{"compound": "anatase TiO2 with 1 La for Ti and 1 Sb for Ti in 16 formula units", "system": "lowest arrangement found, stress-free, space group P1, the ideal anatase cell's axes a ≤ b", "method": "PBEsol on r2SCAN+rVV10 geometries", "remark": "not checked against measurements; functionals give different space groups", "⟨Z*aa⟩ of La [e]": 4.24, "mean Born effective charge Z*bb of La [e]": 4.57, "mean Z*cc(La) [e]": 4.98, "⟨Z*aa⟩ of O [e]": -2.98, "mean Born effective charge Z*bb of O [e]": -3.00, "mean Z*cc(O) [e]": -2.63}